r2SCAN predicts that slip by 1/2[1-10] on (110) in InP (F-43m) (remark: not checked against measurements) has a unstable stacking fault energy (relaxed only along the normal) of 1258 mJ/m², a fraction of the slip at the energy's maximum (relaxed only along the normal) of 0.5 and a greatest restoring stress (relaxed only along the normal) of 10.18 GPa.
rev-vdW-DF2 gives solid Hf(C5H4Me)2Cl2 (molecular crystal, space group Pnma, Z = 4) (remark: this method missed its lab check on differences between like compounds; melting and decomposition are ignored; this method overstates metal-organics' vapor pressures, on average over tenfold; this functional's sublimation energies depend on the pseudopotentials) a log10 of the vapor pressure in Pa (25 °C) of -4.2, a log10 of the vapor pressure in Pa (100 °C) of 0.0, a log10 of the vapor pressure in Pa (150 °C) of 1.9, a log10 of the vapor pressure in Pa (200 °C) of 3.4 and a sublimation temperature at a vapor pressure of 1 Torr of 431 K.
rev-vdW-DF2 predicts that the reaction Hf(HN(CH3)2)(N(CH3)2)2(NH)* → Hf(N(CH3)2)2(NH)* + HN(CH3)2* on Hf/N-terminated HfN(100) (remark: this method puts whole depositions too far uphill; the program warned about an electronic state) has a reaction energy (each species adsorbed separately) of 0.07 eV.
PBEsol predicts that Ce-doped t-ZrO2 (P42/nmc) at 12.5% of cation sites, with dopants filling successive neighbouring cation planes perpendicular to the polar-phase b axis (Zr28Ce4O64 periodic cell, no epitaxial constraint, relaxed lattice) (remark: not checked against measurements) has a mean optical permittivity of 5.89.
one-shot HSE06 on r²SCAN+rVV10 orbitals and geometries predicts that a free-standing (011) film of 8 cation layers cut from antipolar orthorhombic (Pbca) ZrO2 (indexed on a 10.1 × 5.3 × 5.1 Å cell, with 6 H2O taken up on each face per 74 Å² cell) (remark: not checked against measurements; sensitive to the arrangement of H; the k-mesh can miss a band edge) has an electron affinity (from the bulk band edge, mean of both faces) of 1.25 eV.
PBE0-D3(BJ)//ωB97X-D3(BJ) predicts that the gas-phase dissociative ionization e⁻ + GaH2Et → GaHEt + H⁺ + 2 e⁻ (remark: not checked against measurements) has a thermochemical threshold energy at 0 K of 16.90 eV.
a collision-limit estimate on CCSD(T)//PBE0-D3(BJ) predicts that the gas-phase reaction BH2(vinyl) → BH2 + vinyl (remark: not checked against measurements) has a log10 of an upper bound on the high-pressure rate constant in s⁻¹ (200 °C) of -34.9, a log10 of an upper bound on the high-pressure rate constant in s⁻¹ (300 °C) of -25.6 and a log10 of an upper bound on the high-pressure rate constant in s⁻¹ (400 °C) of -19.0.
B2GP-PLYP-D3(BJ)//ωB97X-D3(BJ) gives gaseous BCl3(PMe3) (name: trichloro(trimethylphosphine)boron) (remark: not checked against measurements; the ion is at best metastable; a dipole-bound anion wouldn't show in this basis) an adiabatic electron affinity (the anion is in loosely held pieces) of -0.61 eV.
r²SCAN ΔSCF on r²SCAN+rVV10 geometries gives a surface Al atom (bonded to 3 N, and to Cl of the adsorbate; 1.7 Å below the adsorbate-free surface's top heavy atom) beside reacted HCl (split into Cl (on Al) and H (on F)) on AlN(0001) with 0.75 F per top-layer Al atom (areal coverage of 1.00 per square nanometer) (remark: its lab check passed, but had no case like this; the slab has an unscreened polarization field; the slab's own field lowers the top's lines by roughly 0.55 eV against the substrate's; its calibration, in a metal, may not carry over; other products may be lower) a core-level Al 2p3/2 binding energy (from the vacuum level of the adsorbate-free surface, calibrated to one measured line) of 80.23 eV.
CCSD(T)//ωB97X-D3(BJ) gives the gas-phase dissociative electron attachment e⁻ + AlMe2(NMe2) → AlMe(NMe2) + CH3⁻ (remark: not checked against measurements) a thermochemical threshold energy at 0 K of 3.51 eV.
r²SCAN with semicore states predicts that an O atom (bonded to 1 Ga and 3 Zn at 1.97 to 2.26 Å) in a-Ga-Zn-O (cation ratio Ga:Zn = 2:1) (defect-free quenched configuration #2) (remark: such values missed their lab check; a learned potential made the glass) has a quadrupole coupling C_Q of ¹⁷O of 2.87 MHz.
HSE06 (relaxed in HSE06) gives interstitial F in amorphous In-Zn-O with an In/Zn atomic ratio of 1/3 (fluoride site in the -1 state, F bound to 3 Zn (2.03, 2.09, 2.26 Å), EF at the CB edge, vs. ½F2) (remark: a learned potential made the glass; not checked against measurements; one site in one model) a formation energy (charge -1) of -3.03 eV.
r2SCAN gives an In atom (bonded to 6 O; 3.82 Å from the defect) at interstitial H (charge -1; as a hydroxyl; nearest metals Ga at 2.4 Å, Ga at 2.4 Å, Ga at 2.6 Å, In at 2.9 Å and In at 3.1 Å) in a-In-Ga-O (cation ratio In:Ga = 1:1) (remark: not checked against measurements; a learned potential made the glass; it may ionize in a larger cell; metals trap two of the electrons, and in HSE06 such forms are almost never as stable as charge +1; includes a lasting rearrangement of the glass; without the cell's charged background, about 0.2 eV higher per unit of positive charge; with the core hole its sign may differ) an initial-state In 1s binding-energy shift (relative to its element's mean in the defect-free film) of 0.30 eV and an initial-state In 1s binding-energy shift (relative to the same atom without the defect) of 0.04 eV.
DLPNO-CCSD(T)/CBS//B3LYP-D4 plus ωB97M-V/SMD solvation predicts that HF-mediated Si–O bond hydrolysis in Si(OH)F2–OSiH3 (SiO2 cluster model) in water (3 added explicit waters, c(etchant) = 1 mol/L, along the associative path) (remark: this method missed its lab check) has a Gibbs energy of the reactant complex relative to the separated reactants (25 °C) of 24.0 kJ/mol, a Gibbs energy of the first transition state relative to the separated reactants (Si-O forms, 25 °C) of 47.7 kJ/mol, a Gibbs energy of the first intermediate relative to the separated reactants (adduct, 25 °C) of 35.9 kJ/mol, a Gibbs energy of the second transition state relative to the separated reactants (3 H transfers, 25 °C) of 65.1 kJ/mol, a Gibbs energy of the second intermediate relative to the separated reactants (adduct, 25 °C) of 52.7 kJ/mol and a Gibbs energy of the third transition state relative to the separated reactants (H transfer, 25 °C) of 63.5 kJ/mol.
ωB97X-D3(BJ) predicts that gaseous Zr(OMe)4(CO) (name: carbonyltetramethoxozirconium) has a Hirshfeld charge on the Zr atom of 0.81 e, a least positive Hirshfeld charge on one methoxo ligand of -0.23 e, a most positive Hirshfeld charge on one methoxo ligand of -0.22 e and a Hirshfeld charge on the carbonyl ligand of 0.11 e.
DD-PBE0 on HSE06 geometries gives a C-on-O substitution in hexagonal La2O3 (P-3m1) (charge -1, spin 1/2, on the O site with 6 La at a mean 2.73 Å, about D3d symmetry, nucleus: La with 6 O at 2.39 to 2.78 Å and 1 C at 2.73 Å, 2.73 Å from the atom with the most spin, mean of 6 alike) (remark: the isotropic part lacks core polarization) an isotropic ¹³⁹La hyperfine coupling a of 43.7 MHz and an axial ¹³⁹La hyperfine coupling b (A∥ = a + 2b) of 14.8 MHz.
B2GP-PLYP-D3(BJ)//ωB97X-D3(BJ) predicts that the process e⁻ + Ir(PF3) → Ir⁻ + PF3 (DEA, gas phase) (remark: not checked against measurements) has a thermochemical threshold energy at 0 K of 1.29 eV.
ωB97M-V/SMD//B3LYP-D4 predicts that silicon oxidation by aqueous H2O2 in the cluster approximation (Si-Si bond of SiH2(OH)-Si(SiH3)3) (reactants plus 3 explicit H2O, etchant conc. 1 M, multistep oxidative route) (remark: this method missed its lab check) has a Gibbs energy of the reactant complex relative to the separated reactants (25 °C) of 22.4 kJ/mol, a Gibbs energy of the first transition state relative to the separated reactants (Si-O forms and H transfer, 25 °C) of 74.2 kJ/mol, a Gibbs energy of the second intermediate relative to the separated reactants (adduct, 25 °C) of 35.6 kJ/mol, a Gibbs energy of the third transition state relative to the separated reactants (Si-O forms, Si-Si breaks, O-O breaks and H transfer, 25 °C) of 86.0 kJ/mol and a Gibbs energy of the product complex relative to the separated reactants (25 °C) of -480.9 kJ/mol.
RPBE + Boltzmann transport with electron-phonon scattering gives TaB (Cmcm) (axes c < a < b) (remark: the same calculation in r2SCAN missed its lab check) a phonon-limited resistivity at 295 K (along a) of 12.4 μΩ cm, a phonon-limited resistivity at 295 K (along b) of 8.67 μΩ cm, a phonon-limited resistivity at 295 K (along c) of 8.28 μΩ cm, a phonon-limited resistivity at 295 K (from the conductivity's mean over directions) of 9.48 μΩ cm and an electron mean free path at 295 K, as ρλ over the phonon-limited resistivity of 15.4 nm.
LAK on r²SCAN geometries predicts that SnO2 (P42/mnm) with As on 6.25% of the Sn sites (1.7×10²¹ cm⁻³) (periodic array of neutral dopants, at the undoped r2SCAN lattice, no spin-orbit coupling) (remark: the same calculation in HSE06 missed its lab check; the mass is rough, as the band is strongly mixed) has an optical effective mass of the electrons of 0.472 m_e and a unscreened plasma energy of 2.24 eV.
PBEsol predicts that Zr migration by the vacancy mechanism in hcp Ru (P63/mmc) (path: the lowest for long-range travel, on Ru's site, paired with a vacancy of Ru) (remark: a rival form or path lies close; this method missed its lab check) has a migration barrier at a hydrostatic volume change of -1.5% of 2.748 eV, a migration barrier at a hydrostatic volume change of +1.5% of 2.566 eV, a migration barrier at -2% biaxial strain in the (001) plane of 2.759 eV, a migration barrier at +2% biaxial strain in the (001) plane of 2.499 eV, a migration barrier at -1% strain under uniaxial stress along [100] in the most favourable orientation of 2.628 eV and a migration barrier at +1% strain under uniaxial stress along [100] in the most favourable orientation of 2.585 eV.
PBEsol predicts that a substitutional Ta dopant in hcp Co (P6_3/mmc) (remark: the same calculation in RPBE missed its lab check) has an isotropic principal value of the elastic dipole (positive if it expands the crystal) of 8.5 eV.
r²SCAN+rVV10//rev-vdW-DF2 gives Sc(Me-amd)3 adsorbed on Al/Sc-terminated Al3Sc(111) (Me-amd: N,N'-dimethylacetamidinate) (remark: the same calculation in rev-vdW-DF2 missed its lab check) an adsorption energy (negative if bound) of -2.74 eV and a formation energy (against Sc(s), CH4(g), NH3(g) and H2(g)) of 8.84 eV.
ωB97M-V/C-PCM//B3LYP-D4 predicts that the aqueous cleavage of the Si-O bond of Si(NH2)3-OSiH3 (a cluster model of silicon oxynitride) by HF (3 further explicit waters, etchant at 1 mol/L, an alternative to the lowest path found, associative path) (remark: this method missed its lab check) has a Gibbs energy barrier at 25 °C (largest rise from the reactants or any minimum reached first) of 81.9 kJ/mol.